Calculations on an O atom (bonded to 1 In and 2 Ga; 3.23 Å from the defect) at an O vacancy with one H 2.3 Å away (charge -1; as H on metal; the missing O was bonded to 1 In and 3 Ga; the metals nearest to the vacant site are Ga at 1.6 Å, Ga at 1.7 Å, Ga at 2.3 Å, In at 2.7 Å and Ga at 3.3 Å) in amorphous In-Ga mixed oxide with a molar In-to-Ga ratio of 1:2 with HSE06 on r2SCAN geometries (remark: such values missed their lab check; a learned potential made the glass; metals trap two of the electrons, and in HSE06 such forms are almost never as stable as charge +1) yield a ¹⁷O quadrupole coupling C_Q (eQV_zz/h) of 5.70 MHz.
With r²SCAN, we obtain for an O atom (bonded to 2 In and 2 Zn; 3.31 Å from the defect) at interstitial H (charge -1; as H on metal; nearest metals Zn at 1.6 Å, In at 1.9 Å, Zn at 2.7 Å, Zn at 3.0 Å and Zn at 3.1 Å) in amorphous In-Zn oxide (In:Zn = 1:3) (remark: such values missed their lab check; a learned potential made the glass; usually not the lowest form at this charge) a ¹⁷O quadrupole coupling C_Q (eQV_zz/h) of 1.92 MHz and a ηQ of 0.74.
With HSE06 on r2SCAN geometries, we obtain for an O atom (bonded to 3 Ga; 2.73 Å from the defect) at an O vacancy holding two H (charge 0; as two H on metals; the missing O was bonded to 3 Ga; nearest metals Ga at 1.7 Å, Ga at 2.1 Å, Ga at 2.9 Å, Ga at 3.2 Å and Ga at 3.5 Å) in amorphous-phase Ga2O3 (remark: such values missed their lab check; a learned potential made the glass) a ¹⁷O quadrupole coupling C_Q (eQV_zz/h) of 6.47 MHz.
Calculations on an O atom (bonded to 3 Ga at 1.87 to 1.98 Å) in non-crystalline In–Ga–Zn oxide with [In]:[Ga]:[Zn] = 1:4:1 (defect-free, quenched sample 4) with HSE06 on r2SCAN geometries (remark: such values missed their lab check; a learned potential made the glass) yield a ¹⁷O quadrupole coupling C_Q (eQV_zz/h) of 6.04 MHz.
Calculations on an O atom (bonded to 3 In and 1 Ga; 2.57 Å from the defect) at an O vacancy holding two H (charge +2; as one H on metal and a hydroxyl; the missing O was bonded to 2 In and 2 Ga; nearest metals Ga at 1.8 Å, In at 2.4 Å, Ga at 2.4 Å, In at 2.4 Å and Ga at 3.4 Å) in amorphous In-Ga mixed oxide with a molar In-to-Ga ratio of 3:1 with LAK on r2SCAN geometries (remark: such values missed their lab check; a learned potential made the glass) yield a ¹⁷O quadrupole coupling C_Q (eQV_zz/h) of -3.95 MHz.
With r²SCAN, we obtain for an O atom (bonded to 2 In, 1 Ga and 1 Zn; 2.38 Å from the defect) at an O vacancy with one H 2.8 Å away (charge -1; as H on metal; the missing O was bonded to 3 In; the metals nearest to the vacant site are In at 1.6 Å, In at 1.8 Å, In at 2.3 Å, In at 3.2 Å and Ga at 3.6 Å) in non-crystalline In–Ga–Zn oxide with [In]:[Ga]:[Zn] = 3:1:1 (remark: such values missed their lab check; a learned potential made the glass; it may ionize in a larger cell; metals trap two of the electrons, and in HSE06 such forms are almost never as stable as charge +1) a ¹⁷O quadrupole coupling C_Q (eQV_zz/h) of -2.54 MHz and a ηQ of 0.54.
Calculations on an O atom (of a hydroxyl; neighbours In at 2.22 Å (which has 6 O), In at 2.24 Å (5 O), In at 2.41 Å (4 O); H at 0.989 Å; 0.99 Å from the defect) at interstitial H (charge -1; as a hydroxyl; nearest metals Ga at 2.4 Å, In at 2.5 Å, In at 2.6 Å, In at 2.6 Å and In at 2.9 Å) in amorphous In-Ga mixed oxide with a molar In-to-Ga ratio of 2:1 with LAK on r2SCAN geometries (remark: such values missed their lab check; a learned potential made the glass; it may ionize in a larger cell; metals trap two of the electrons, and in HSE06 such forms are almost never as stable as charge +1) yield a ¹⁷O quadrupole coupling C_Q (eQV_zz/h) of -4.79 MHz and a ηQ of 0.09.
With r²SCAN, we obtain for an O atom (bonded to 3 In at 2.06 to 2.13 Å) in non-crystalline In–Ga–Zn oxide with [In]:[Ga]:[Zn] = 3:2:1 (defect-free, quenched sample 6) (remark: such values missed their lab check; a learned potential made the glass) a ¹⁷O quadrupole coupling C_Q (eQV_zz/h) of 5.51 MHz and a ηQ of 0.20.
With r²SCAN, we obtain for an O atom (bonded to 3 Ga at 1.89 to 1.91 Å) in amorphous Ga-Zn mixed oxide with a molar Ga-to-Zn ratio of 2:1 (defect-free, quenched sample 4) (remark: such values missed their lab check; a learned potential made the glass) a ¹⁷O quadrupole coupling C_Q (eQV_zz/h) of 4.88 MHz and a ηQ of 0.80.
With HSE06 on r2SCAN geometries, we obtain for an O atom (bonded to 2 In and 2 Ga; 3.81 Å from the defect) at interstitial H (charge -1; as a hydroxyl; nearest metals Ga at 2.3 Å, Ga at 2.3 Å, Ga at 2.7 Å, In at 2.8 Å and In at 2.9 Å) in non-crystalline In–Ga–Zn oxide with [In]:[Ga]:[Zn] = 2:3:1 (remark: such values missed their lab check; a learned potential made the glass; metals trap two of the electrons, and in HSE06 such forms are almost never as stable as charge +1) a ¹⁷O quadrupole coupling C_Q (eQV_zz/h) of 3.64 MHz.
Calculations on an O atom (bonded to 3 Ga at 1.84 to 2.01 Å) (the higher in coupling of 2 such) in amorphous Ga-Zn oxide (Ga:Zn = 5:1) (defect-free, quenched sample 8) with HSE06 on r2SCAN geometries (remark: such values missed their lab check; a learned potential made the glass) yield a ¹⁷O quadrupole coupling C_Q (eQV_zz/h) of 4.91 MHz.
With LAK on r2SCAN geometries, we obtain for an O atom (bonded to 3 In and 1 Zn; 3.18 Å from the defect) at an O vacancy (charge +2; the missing O was bonded to 1 In and 3 Zn; nearest metals Zn at 2.0 Å, Zn at 2.2 Å, Zn at 2.5 Å, In at 2.6 Å and In at 3.3 Å) in amorphous In-Zn mixed oxide with a molar In-to-Zn ratio of 1:5 (remark: such values missed their lab check; a learned potential made the glass) a ¹⁷O quadrupole coupling C_Q (eQV_zz/h) of 2.97 MHz.
With HSE06 on r2SCAN geometries, we obtain for an O atom (bonded to 3 In and 1 Zn; 3.01 Å from the defect) at interstitial H (charge -1; as a hydroxyl; nearest metals In at 2.2 Å, In at 2.5 Å, Zn at 2.5 Å, In at 2.9 Å and Zn at 3.2 Å) in amorphous In-Zn mixed oxide with a molar In-to-Zn ratio of 2:1 (remark: such values missed their lab check; a learned potential made the glass; it may ionize in a larger cell; metals trap two of the electrons, and in HSE06 such forms are almost never as stable as charge +1) a ¹⁷O quadrupole coupling C_Q (eQV_zz/h) of 2.01 MHz.
With r²SCAN, we obtain for an O atom (bonded to 4 Zn; 3.78 Å from the defect) at an O vacancy holding two H (charge +2; as one H on metal and a hydroxyl; the missing O was bonded to 2 In and 2 Zn; nearest metals In at 2.1 Å, In at 2.2 Å, Zn at 2.6 Å, Zn at 3.1 Å and Zn at 3.2 Å) in non-crystalline In–Ga–Zn oxide with [In]:[Ga]:[Zn] = 2:1:3 (remark: such values missed their lab check; a learned potential made the glass; the sign means little, as η is near 1) a ¹⁷O quadrupole coupling C_Q (eQV_zz/h) of 1.31 MHz and a ηQ of 0.94.
With r²SCAN, we obtain for an O atom (bonded to 2 In and 2 Ga; 3.28 Å from the defect) at interstitial H (charge -1; as a hydroxyl; nearest metals Ga at 2.3 Å, Ga at 2.6 Å, In at 2.6 Å, In at 2.9 Å and Ga at 3.1 Å) in amorphous In-Ga mixed oxide with a molar In-to-Ga ratio of 1:1 (remark: such values missed their lab check; a learned potential made the glass; metals trap two of the electrons, and in HSE06 such forms are almost never as stable as charge +1; includes a lasting rearrangement of the glass) a ¹⁷O quadrupole coupling C_Q (eQV_zz/h) of -3.26 MHz and a ηQ of 0.41.
Calculations on an O atom (bonded to 2 In and 2 Zn; 2.48 Å from the defect) at interstitial H (charge -1; as H on metal; nearest metals In at 1.9 Å, In at 2.0 Å, In at 2.9 Å, Zn at 3.1 Å and Zn at 3.4 Å) in amorphous In-Zn mixed oxide with a molar In-to-Zn ratio of 5:1 with LAK on r2SCAN geometries (remark: such values missed their lab check; a learned potential made the glass; usually not the lowest form at this charge) yield a ¹⁷O quadrupole coupling C_Q (eQV_zz/h) of 2.38 MHz.